crystal	symmetry	case	theory	remark	result
a-In-Zn-O (cation ratio In:Zn = 1:2)	-	Zn atom (with a share of the trapped electrons; neighbours O at 1.90, 1.93, 1.96 and 2.20 Å; nearest metal Zn at 2.92 Å; 2.23 Å from the defect) at an O vacancy (charge 0; the missing O was bonded to 2 In and 2 Zn; nearest metals Zn at 2.1 Å, Zn at 2.2 Å, In at 2.3 Å, In at 2.6 Å and Zn at 3.3 Å)	HSE06 on r2SCAN geometries	such values missed their lab check; a learned potential made the glass	electric quadrupole interaction constant C_Q(⁶⁷Zn) 33.3 MHz; quadrupolar asymmetry parameter ηQ 0.27
the reaction Si3H8* → SiH3SiHSiH3* + H* on Si-terminated NbSi2(10-12) precovered with 9.1 Cl per nm²	-	1.53 nm² cell	rev-vdW-DF2	this method missed its lab check on clean surfaces' barriers; the surface itself rearranges; an adsorbed state may be short-lived; it may split as it lands; the layer has a lower arrangement that the search missed; the barrier may be too high, as the path starts above the reactants' lowest state; the layer rearranges into a higher form than its reference, and a lower one may exist; the search may have missed a lower arrangement of the layer; may include a further rebuilding of the surface	activation energy from the adsorbed reactant 2.13 eV
hydroxylated hexagonal La₂O₃(0001) (10.0 OH/nm²)	-	N atom (in C6H17N2OZr; bonded to 2 C and Zr; one of 2 alike) of the adsorbed product of the step O-Zr(NEtMe)3* + H2O → O-Zr(NEtMe)2(OH)* + HNEtMe (earlier: Zr(NEtMe)4 binds at O-H and loses NEtMe as HNEtMe), coverage 0.83 × 10¹⁴ cm⁻²	r2SCAN on r2SCAN+rVV10 geometries	one of several forms of this termination; the surface is metastable, as it has a lower form; the product may have lower forms; a little less sure, as it converged slowly	atoms-in-molecules (AIM) charge on N with the core vacancy present and its charge counted -1.21 e; adsorbate Bader electron gain in the core-hole state (overstates charge transfer) 0.19
interstitial H near the HfO₂/GaN(0001) interface	-	2.5 Å from interface 1 on the GaN side, Ga-polar GaN(0001)/HfO₂, bound to 1 N in the +1 charge state and 3 Ga in the -1 state	hybrid DFT (HSE06)	one site in one model; this method missed its lab check; includes rebonding	total mass-weighted displacement, +1/-1 4.6 amu^½ Å
interstitial C near the SiO₂/4H-SiC interfaces on both polar faces (model 3)	-	4.8 Å into the amorphous SiO2 from interface 1, the Si face, (0001), of 4H-SiC against SiO2, bonded to 1 O + 1 Si at charge +2, bonded to 1 O + 2 Si at charge -2, Fermi level at the VBM of 4H-SiC, against graphite	HISS	one site in one model; includes a wider rearrangement of the stack; the defect moves or rebonds away from this site; its depth differs with its charge; not checked against measurements	formation energy for a defect charge of +2 3.01 eV
amorphous mixed oxide of indium, gallium and zinc in the atomic proportions 2:1:2	-	O atom (neighbours Ga at 1.85 Å (which has 4 O), Zn at 2.04 Å (4 O), In at 2.07 Å (5 O); 1.38 Å from the defect) at an O vacancy (charge +2; the missing O was bonded to 2 In and 1 Ga; nearest metals Ga at 2.0 Å, In at 2.4 Å, In at 2.4 Å, Zn at 3.1 Å and Ga at 3.3 Å), broadened by 1 eV, energy scale aligned to the experimental peak of ZnO	LAK with a full core hole on r2SCAN geometries	such values missed their lab check; a learned potential made the glass	O K-edge absorption onset at a cross section of 0.25 Mb 531.55 eV; center of gravity of the O K-edge absorption from 528 to 548 eV 538.47 eV; O K-edge XAS peak position (1st of 4 peaks) 534.2 eV; position of the 2nd of 4 oxygen K-edge absorption peaks 537.1 eV; O K-edge absorption peak energy (3rd of 4 peaks) 540.3 eV; position of the 4th of 4 absorption peaks at the O K edge 542.5 eV
5-atom Mn cluster on Ru(0001) covered by a full monolayer of H in fcc hollow sites	-	non-reacted adsorption configuration	r2SCAN+rVV10	this method missed its lab check; a larger cell may hold a lower, longer shape; rests on an intact structure that is metastable against reacting with the surface	E_upright/heaped − E_flat 0.63 eV
diamond-cubic Ge	Fd-3m	Ga on Ge's site next to Sb on Ge's site, at the measured lattice, charge 0, atom: Ge with 1 Ga at 2.41 Å and 3 Ge at 2.44 Å, 2.4 Å from the defect	PBEsol ΔSCF on r2SCAN geometries	such values missed their lab check; one k-point can split like atoms by about 0.3 eV	EB(Ge 2p) − EB(Ge 2p, perfect crystal) -0.26 eV
wurtzite GaN	P63mc	Be on Ga's site next to Be on Ga's site, charge -1, spin 1/2, about Cs symmetry, nucleus: N with 1 Be at 1.77 Å and 2 Ga at 1.94 Å, with the most spin	PBEsol on HSE06 geometries	-	isotropic ¹⁴N hfcc 18.8 MHz; axial part b of the ¹⁴N hyperfine interaction (A∥ = a_iso + 2b) 30.2 MHz; ¹⁴N quadrupole coupling constant e²qQ/h 3.62 MHz; N↑ − N↓ in the atom's Voronoi cell 0.666 electrons
clean Ir(111)	-	C atom (in C5H5Mg; bonded to H, 2 C and Mg; one of 5 alike) of reacted MgCp2 (split into C5H5Mg (on Ir) and C5H5 (on Ir)), coverage 0.98 × 10¹⁴ cm⁻²	RPBE ΔSCF on r2SCAN+rVV10 geometries	not checked against measurements; other products may be lower; a charge-transfer final state, so the main line may lie higher	core-level C 1s binding-energy shift (relative to C bonded to H, 2 C and Mg in gaseous MgCp2, after adding the adsorbate-free surface's work function) -0.45 eV
hydroxylated monoclinic ZrO₂ (-111) surface with 4.5 bridging OH/nm², after uptake of 0.8 HCl/nm²	-	simulation cell with a 1.33 nm² cross-section parallel to the surface	r2SCAN+rVV10	a rebuilt layer, which a real surface needn't reach	mean net atomic charge (Bader) of added Cl with 1 Zr neighbours -0.75 e; mean length of the Cl-Zr bonds formed by added Cl with Zr coordination number 1 2.619 Å
C	Fd-3m	Mg on C's site, charge -2	r2SCAN + T-matrix	not checked against measurements	lowest resonance frequency in phonon scattering from the phase shifts, including broad resonances 9.5 THz
trimolybdenum silicide	Pm-3n, #223	Na impurity, chemical potentials bounded by the elemental phases or spontaneous vacancy formation, competing compounds not considered	DFT (r2SCAN)	not checked against measurements	equilibrium activation energy for diffusion by the interstitial mechanism, relative to its most stable site (Mo-rich limit) 6.81 eV; equilibrium activation energy for diffusion by the interstitial mechanism, relative to its most stable site (Si-rich limit) 7.25 eV
clean Rh(111)	-	surface Rh atom (bonded to 9 Rh, and to Cl and Si of the adsorbate; 0.1 Å above the adsorbate-free surface's top heavy atom) beside reacted SiHCl3 (split into Cl2Si (on Rh), H (on Rh) and Cl (on Rh)), coverage 1.01 × 10¹⁴ cm⁻²	RPBE ΔSCF on r2SCAN+rVV10 geometries	its lab check passed, but had no case like this; other products may be lower	EB(Rh 3d5/2) (EF = 0, calibrated to one experimental line) 306.94 eV; Rh 3d5/2 binding energy shift relative to the substrate peak -0.28 eV
interstitial La in PSG, P/Si = 0.125	-	charge state +1, averaged over cells	r2SCAN+rVV10 on r2SCAN geometries	not checked against measurements; the glass is a bond-switching model; a lower path may be missing	diffusion barrier for 10 Å of travel starting at the global-minimum site 2.54 eV
amorphous mixed oxide of indium, gallium and zinc in the atomic proportions 5:1:6	-	In atom (bonded to 6 O; 2.54 Å from the defect) at interstitial H (charge +1; as a hydroxyl; nearest metals Zn at 2.2 Å, In at 2.5 Å, Zn at 2.5 Å, In at 2.5 Å and In at 2.6 Å)	LAK on r2SCAN geometries	such values missed their lab check, which had only other elements; a learned potential made the glass	¹¹⁵In quadrupole coupling C_Q (eQV_zz/h) 152 MHz
rhodium silicide	Pnma, #62	Pᵢ, ground-state site, P source gas: P2	r2SCAN+rVV10 on rescaled r2SCAN geometries	not checked against measurements; the lowest interstitial has a host atom off its site, which may take a high barrier to reach; in the undisturbed crystal it would dissolve less, bind to vacancies more strongly and perhaps move faster	solution energy without ZPE correction 1.40 eV; energy of solution corrected for zero-point vibrations using r2SCAN frequencies 1.43 eV
hydroxylated α-Al₂O₃(1-102) (4.1 nm⁻² terminal OH, 4.1 nm⁻² bridging OH)	-	etch step *Al + *OH + HF(g) → *Al-F + H2O(g) (HF turning OH into H2O), computational cell spanning 1.22 nm² in the surface plane	r2SCAN+rVV10	-	final-state length of the newly formed Al–F bond 1.71 Å
CuAu-type In₀.₅Ga₀.₅As	-	V(As)-Be(Ga), In/Ga ordered on alternating (001) planes (real alloy mostly random), charge state +2, Cs symmetry	HSE06 at r2SCAN's lattice	-	average Be–As bond length (3 bonds of the defect Be, 64-site supercell, single k-point) 2.229 Å
clean TiN(100)	-	ordered monolayer of C6H6O (R-OH → RO* + ½ H2, R = phenyl), 4.48 molecules per square nanometre, with 2 in the computational cell	r2SCAN+rVV10 on rev-vdW-DF2 geometries	this kind of calculation missed its lab check; such changes were mostly too negative	change in work function after coating (Δφ) 1.01 eV
rhombohedral LaAlO3	R-3c	Hf on Al's site next to N on O's site, charge +2, atom: O with 1 N at 1.55 Å, 1 Al at 1.87 Å and 4 La at 2.47 to 3.22 Å, 1.5 Å from the defect	HSE06 ΔSCF on r2SCAN geometries	such values missed their lab check	EB(O 1s) − EB(O 1s, perfect crystal) 2.49 eV
Ti occupying Al sites at a symmetric tilt boundary in CsCl-type RuAl (Σ = 5, boundary plane (210), tilt axis [001])	-	solute coverage 0.84 atoms/nm²	r2SCAN + Landauer transport	this method missed its lab check on pure metals' clean boundaries; the solute hardly binds there; the solute's site lies off the boundary plane; may not be converged	increase in resistance-area product over the clean boundary 0.040 fΩ m²; RA 1.85 fΩ m²; average probability of electron reflection 71.2 %; areal Landauer conductance 0.3852 ×10¹⁵ S/m²
GaF₃ (01-12) facet at its site of sixfold coordination	-	reaction Ga* + F* + H(Me2amd)(g) → Ga(Me2amd)* + HF(g) (Me2amd = N,N'-dimethylacetamidinate) at a top Ga atom (originally bonded to 6 F), simulation cell with a 2.01 nm² cross-section parallel to the surface	RPBE//r2SCAN+rVV10	not checked against measurements	ΔE_uptake of the ligand -0.28 eV
VC	Fm-3m	interstitial B, most stable site, B next to 4 C and 4 V, B taken from α-rhombohedral B	DFT (r2SCAN)	not checked against measurements; run without spin, though r2SCAN would give the crystal moments	solution energy without ZPE correction 1.78 eV
Cu at the W Σ3 (111) symmetric tilt GB with [1-10] tilt axis (bcc)	-	solute at its minimum-energy site, area per solute 0.70 nm²	DFT (r2SCAN)	-	solute-to-nearest-W distance for the Cu solute 2.30 Å; Bader charge on the Cu solute atom -0.59 e; atomic volume of the Cu solute (Voronoi) 13.7 Å3
clean Co(0001)	-	surface Co atom (bonded to H and 9 Co, and to C of the adsorbate; level with the adsorbate-free surface's top heavy atom) beside the adsorbed product of the step NMe2* → MeN=CH2* + H* (earlier: NMe2 is adsorbed alone), coverage 1.19 × 10¹⁴ cm⁻²	PBEsol ΔSCF on r2SCAN+rVV10 geometries	its lab check passed, but had no case like this; its calibration, in a metal, may not carry over; the product may have lower forms; about the mean of a spin-split line	EB(Co 2p3/2) (EF = 0, calibrated to one experimental line) 778.26 eV
rutile stannic oxide	-	Ca(Sn), charge 0, spin 1, about C2v symmetry, nucleus: Ca with 6 O at 2.17 to 2.38 Å, part of the defect, 2.38 Å from the atom with the most spin	hybrid DFT (HSE06)	the isotropic part lacks core polarization	smallest-magnitude principal value of the ⁴³Ca hyperfine tensor 2.22 MHz; intermediate-magnitude principal value of the ⁴³Ca hyperfine tensor 2.31 MHz; Ca-43 hyperfine principal value with the largest modulus 2.51 MHz
zirconium orthosilicate	I4₁/amd, #141	V(Si), q = 0, S = 1, approximate C1 symmetry	r2SCAN on HSE06 geometries	such values missed their lab check; a lower, rearranged state exists; the state is in doubt; not corrected for spin contamination	spin-spin dipolar zero-field splitting parameter D 53097 MHz; magnitude of the zero-field splitting parameter E (spin-spin contribution only) 253 MHz
beta-silicon nitride	-	Hᵢ-Si(N), 3-fold Si-coordinated N site, mean distance 1.74 Å, total magnetic moment 0 μB for q = +2 and 1 μB for q = +1, metastable configuration for q = +2	HSE06 + one-dimensional multiphonon theory	one charge is never the lowest (negative U); the pair isn't bound at some charges; from an extrapolated curve; other routes probably dominate; depends on where the coupling is taken; such values missed their lab check badly, and real capture can be far faster	electron capture cross section by direct multiphonon emission at 300 K for the defect in charge state +2 2.7e-23 cm²; electron capture cross section by direct multiphonon emission at 150 K for the defect in charge state +2 1.1e-23 cm²; electron capture cross section by direct multiphonon emission at 450 K for the defect in charge state +2 1.1e-22 cm²; electron trapping coefficient at 300 K via direct multiphonon emission, trap charge state +2 prior to capture 3.7e-16 cm³/s; Eσ for electron capture near 300 K, initial charge state q = +2 0.07 eV
α-cristobalite SiO2(101) with 4.9 single silanols per nm²	-	band of the bend of OH bonded to Ga and Hf (mixed with the Hf-O stretch of O bonded to Ga and Hf; Hf-O stretch of OH bonded to Hf; one mode per cell) at the reacting site after the step Hf-O-H* + GaMe3 → Hf-O-GaMe2* + CH4 (earlier: HfCl4 binds at O-H and loses Cl as HCl, then H2O replaces the grafted group's Cl with OH, releasing HCl (three times)), 1.6 nm² cell	rev-vdW-DF2	not checked against measurements; the product may have lower forms	per-cell infrared absorption intensity for light polarized normal to the surface 2.2 km/mol
pristine MgO(100)	-	C atom (bonded to 3 H and N; one of 4 alike) of intact adsorbed W(NtBu)2(NMe2)2, coverage 0.57 × 10¹⁴ cm⁻²	HSE06 ΔSCF on r2SCAN+rVV10 geometries	not checked against measurements	C 1s binding energy shift with respect to C bonded to 3 H and N in gas-phase BTBMW -1.10 eV
interstitial Ir in amorphous TiSi₂O₆	-	most stable site in each amorphous cell, cell-averaged	HSE06 on r2SCAN geometries	not checked against measurements; a learned potential made the glass	(2+/3+) CTL above the VBM 1.59 eV; (+/2+) CTL above the VBM 2.26 eV; (0/+) CTL above the VBM 3.16 eV; (−/0) CTL above the VBM 3.87 eV